We ran r²SCAN on V5S6 (No. 12) and found that its mean atomic volume is 16.5 A^3/atom.
When TiCsON (No. 61) is calculated with r²SCAN, the mean atomic volume is 19.4 A^3/atom.
When WGe (No. 123) is calculated with r²SCAN, the mean atomic volume is 15.2 A^3/atom.
When AlLi3As2 (No. 64) is calculated with r²SCAN, the mean atomic volume is 17.9 A^3/atom.
We ran r2SCAN+rVV10 on wurtzite GeC (P63mc) and found that its mean atomic volume is 11.8 A^3/atom.
When TlHg2I (No. 63) is calculated with r2SCAN+rVV10, the mean atomic volume is 32.9 A^3/atom.
When TiCu2Te4 (No. 164) is calculated with r2SCAN+D4, the mean atomic volume is 25.5 A^3/atom.
We ran r2SCAN+rVV10 on In3AlSe4 (I-42m) and found that its mean atomic volume is 26.5 A^3/atom.